## Au2Ag3(001) slab (space group C2/m, monoclinic), 4.5 Å thin film
r²SCAN results
workfunction: 4.38 eV

## PrFe2Si2(101) slab (space group I4/mmm, tetragonal), 7.3 Å thin film
PBEsol results
workfunction: 4.66 eV

## Nb7Rh6 (space group R-3m), (10-11) surface, 13.3 Å film
r2SCAN+SOC results
workfunction: 4.22 eV

## TaRuCoZn(110) slab (space group F-43m, cubic), 16.9 Å thin film
r²SCAN results
workfunction: 4.66 eV

## Hf4Zr2CN5(010) slab (space group C2/m, monoclinic), 14.5 Å thin film
PBEsol results
workfunction: 3.15 eV

## ScHfAg, (001) slab, thickness ≈ 12 Å, indexed as {001} in the underlying tetragonal cell, Y substituted for the outermost Sc
HSE06 results
workfunction: 3.56 eV

## Ca2Pt2Cd, (010) slab, roughly 9 Å in thickness, outermost Pt sites occupied by Pd
HSE06 results
remark: doubtful
workfunction: 3.16 eV

## Ir3Rh, (111) slab, roughly 9 Å in thickness, outermost Rh sites occupied by Zr
rev-vdW-DF2 results
workfunction: 5.01 eV

## CaCu2As2(11-20) slab (space group P-3m1, trigonal), 4.0 Å thin film
PBEsol results
workfunction: 4.05 eV

## CoPS(010) slab (space group P21/c, monoclinic), 13.4 Å thin film
LDA results
workfunction: 5.19 eV

## MnAl5 (space group P-62m), (10-10) surface, 4.0 Å film
HSE12s results
remark: doubtful
workfunction: 4.08 eV

## Zr4N3(100) slab (space group I4/mmm, tetragonal), 4.5 Å thin film
PBEsol results
remark: doubtful
workfunction: 2.63 eV

## Cs2Rh2NiS4 (space group Fmmm), (110) surface, 7.6 Å film
HSE03 results
remark: doubtful: this k-mesh is coarse for a metal
workfunction: 3.71 eV

## CoNi3(10-10) slab (space group R-3m, rhombohedral), 5.6 Å thin film
r²SCAN results
workfunction: 4.58 eV

## AgCuSn(110) slab (space group F-43m, cubic), 8.6 Å thin film
PBEsol results
remark: doubtful
workfunction: 4.47 eV

## Sc3NiAl3Si2, (10-10) slab, ~11 Å thick, indexed on the ordered crystal's axes
WC results
workfunction: 3.13 eV